Calculated properties

Within rVV10, ZrSn2S2Se4 in C2/m is found to have a bulk modulus B of 33 GPa.